Simulation summary

Calculations on interfacial W at coincident Ir(111)/TiN(001) (A = 1.02 nm² per solute, coincidence lattice of 16:11 surface meshes, azimuthal rotation 4.3°, TiN strained by 3.6% and 0.3%) with r²SCAN (remark: this method missed its lab check; an idealized interface, with no sites tried inside the TiN) yield a solute-induced change in the work of separation per solute atom in the Rice-Wang model, solute on the Ir side after fracture (negative = embrittling) of -0.18 eV and a work of separation with solute minus that without, per area (solute on the Ir side of the fracture) of -0.03 J m⁻².